Calculated properties

We ran r²SCAN on an O atom (bonded to 2 Ga and 1 Zn; 3.28 Å from the defect) at interstitial H (charge +1; as a hydroxyl; nearest metals Ga at 2.5 Å, Ga at 2.5 Å, In at 2.6 Å, Ga at 2.9 Å and Ga at 3.3 Å) in amorphous In-Ga-Zn oxide (In:Ga:Zn = 1:2:1) (remark: such values missed their lab check; a learned potential made the glass) and found that its ¹⁷O NMR quadrupolar coupling parameter C_Q is 4.56 MHz and its asymmetry parameter of the nuclear quadrupole interaction is 0.36.
When an O atom (bonded to 1 In and 2 Ga at 1.84 to 2.15 Å) in amorphous InGaZnO₄ cooled from the melt at 3 K/ps (defect-free, quenched sample 5) is calculated with LAK on r2SCAN geometries (remark: such values missed their lab check; a learned potential made the glass), the ¹⁷O NMR quadrupolar coupling parameter C_Q is 1.80 MHz.
We ran r²SCAN on an O atom (bonded to 2 In and 2 Zn at 2.01 to 2.22 Å) in amorphous In-Ga-Zn oxide (In:Ga:Zn = 5:1:6) (defect-free, quenched sample 1) (remark: such values missed their lab check; a learned potential made the glass) and found that its ¹⁷O NMR quadrupolar coupling parameter C_Q is 1.94 MHz and its asymmetry parameter of the nuclear quadrupole interaction is 0.06.
We ran r²SCAN on an O atom (bonded to 2 Ga and 1 Zn; to 1 In, 2 Ga and 1 Zn without the defect; 3.73 Å from the defect) at an O vacancy (charge 0; the missing O was bonded to 2 In and 1 Ga; nearest metals In at 1.6 Å, In at 1.8 Å, Ga at 2.8 Å, In at 3.2 Å and In at 3.9 Å) in In-Ga-Zn oxide (amorphous, 4:1:1 metal atomic ratio) (remark: such values missed their lab check; a learned potential made the glass; includes a lasting rearrangement of the glass) and found that its ¹⁷O NMR quadrupolar coupling parameter C_Q is 4.68 MHz and its asymmetry parameter of the nuclear quadrupole interaction is 0.45.
We ran HSE06 on r2SCAN geometries on an O atom (bonded to 2 In and 1 Ga; to 1 In and 1 Ga without the defect; 3.77 Å from the defect) at an O vacancy holding two H (charge +2; as one H on metal and a hydroxyl; the missing O was bonded to 3 In and 1 Zn; nearest metals In at 2.0 Å, Zn at 2.1 Å, In at 2.3 Å, In at 2.7 Å and Ga at 3.1 Å) in In-Ga-Zn oxide (amorphous, 4:2:3 metal atomic ratio) (remark: such values missed their lab check; a learned potential made the glass) and found that its ¹⁷O NMR quadrupolar coupling parameter C_Q is 6.14 MHz.
When an O atom (bonded to 4 In; 3.40 Å from the defect) at an O vacancy (charge 0; the missing O was bonded to 3 In; nearest metals In at 1.5 Å, In at 1.8 Å, In at 3.0 Å, In at 3.6 Å and In at 3.7 Å) in amorphous In2O3 is calculated with r²SCAN (remark: such values missed their lab check; a learned potential made the glass), the ¹⁷O NMR quadrupolar coupling parameter C_Q is -3.84 MHz and the asymmetry parameter of the nuclear quadrupole interaction is 0.66.
When an O atom (bonded to 2 In, 1 Ga and 1 Zn at 1.88 to 2.40 Å) in In-Ga-Zn oxide (amorphous, 2:1:1 metal atomic ratio) (defect-free, quenched sample 1) is calculated with r2SCAN with semicore states (remark: such values missed their lab check; a learned potential made the glass), the ¹⁷O NMR quadrupolar coupling parameter C_Q is 3.47 MHz.
We ran r2SCAN with semicore states on an O atom (bonded to 3 Ga at 1.84 to 1.90 Å) in amorphous In-Ga-Zn oxide (In:Ga:Zn = 1:3:2) (defect-free, quenched sample 5) (remark: such values missed their lab check; a learned potential made the glass) and found that its ¹⁷O NMR quadrupolar coupling parameter C_Q is 5.56 MHz.